Simulation summary

According to DFT (r2SCAN), Fe1 Ga1 Ge2 Mn1 (P3m1, No. 156) has an incompressibility of 91 GPa.
At the r²SCAN+rVV10 level, K3 O10 Sc3 Zr2 (Cm, No. 8) shows an incompressibility of 82 GPa.
According to r²SCAN+rVV10, In3 Rb2 Sb3 Te1 (Cm, No. 8) has an incompressibility of 19 GPa.
At the DFT (r2SCAN) level, B2 ZrRu (Pm-3m) shows an incompressibility of 193 GPa.
According to DFT (r2SCAN), Ir1 Na1 P1 (P4/nmm, No. 129) has an incompressibility of 77 GPa.
According to DFT (r2SCAN), Os2Si (Fm-3m) has an incompressibility of 284 GPa.
According to DFT (PBE), Mg5PdO4 (R-3m) has an incompressibility of 128 GPa.
At the DFT (r2SCAN) level, Gd2FeIr3Si4 (P-4m2) shows an incompressibility of 173 GPa.
According to DFT (r2SCAN), YHg (Pm-3m) (no spin) has an incompressibility of 73 GPa.
According to DFT (r2SCAN), Cl2 Li1 Rb1 (Cmcm, No. 63) has an incompressibility of 20 GPa.
At the DFT (r2SCAN) level, As1 Ir1 Yb1 (P6̄2m, No. 189) shows an incompressibility of 139 GPa.
According to DFT (r2SCAN), Li3TaS4 (P63mc) has an incompressibility of 21 GPa.
According to DFT (r2SCAN), PdF4 (R3) has an incompressibility of 27 GPa.
According to DFT (r2SCAN), lithium orthoantimonate (C2/m, No. 12) has an incompressibility of 93 GPa.
According to DFT (r2SCAN), Ge1 Re1 V6 (Pm3̄, No. 200) has an incompressibility of 218 GPa.
According to DFT (PBE), Ru4OsIr3 (Cmmm) has an incompressibility of 337 GPa.